With r²SCAN-D4//ωB97X-D3(BJ), we obtain for the gas-phase ion-pair formation e⁻ + Si2H5 → SiH3SiH⁺ + H⁻ + e⁻ (remark: not checked against measurements) a thermochemical threshold Eth(0 K) of 10.70 eV. With PBE0-D3(BJ)//ωB97X-D3(BJ), we obtain for the gas-phase dissociative ionization e⁻ + Si(NH2)(NMe2) → Si(NMe2)⁺ + NH2 + 2 e⁻ (remark: not checked against measurements) a thermochemical threshold Eth(0 K) of 10.60 eV. With ωB97M-V//ωB97X-D3(BJ), we obtain for the gas-phase dissociative electron attachment e⁻ + Si(nPr)Cl → SiCl + nPr⁻ (remark: not checked against measurements) a thermochemical threshold Eth(0 K) of 3.10 eV. With r²SCAN-D4//ωB97X-D3(BJ), we obtain for the formation of the AlBrI⁺/Br⁻ ion pair in electron collisions with free AlBr₂I molecules (remark: not checked against measurements) a thermochemical threshold Eth(0 K) of 8.24 eV. Calculations on the gas-phase dissociative electron attachment e⁻ + Sn(SH)2 → Sn(SH)⁻ + SH with CCSD(T)//ωB97X-D3(BJ) (remark: not checked against measurements) yield a thermochemical threshold Eth(0 K) of 1.90 eV. With r²SCAN-D4//ωB97X-D3(BJ), we obtain for the gas-phase dissociative electron attachment e⁻ + ZnMe2(NH3) → ZnMe(NH3)⁻ (as loosely held pieces) + CH3 (remark: not checked against measurements) a thermochemical threshold Eth(0 K) of 2.28 eV. Calculations on the gas-phase dissociative ionization e⁻ + HfCl2(NEtMe) → HfCl2⁺ + NEtMe + 2 e⁻ with B2GP-PLYP-D3(BJ)//ωB97X-D3(BJ) (remark: not checked against measurements) yield a thermochemical threshold Eth(0 K) of 11.65 eV. Calculations on H⁺ fragment ion production via e⁻ + BHCl₂ → BCl₂ + H⁺ + 2e⁻ in the gas phase with B2GP-PLYP-D3(BJ)//ωB97X-D3(BJ) (remark: not checked against measurements) yield a thermochemical threshold Eth(0 K) of 17.96 eV.